First-principles data

According to PBEsol, Sn incorporated on the Ga sublattice (8-fold site) in La2Pt4PdGa3 (C222, orthorhombic) (substitution level 1/9) has a DOS within ~0.4 eV of E_F of 0.476 states/eV per atom.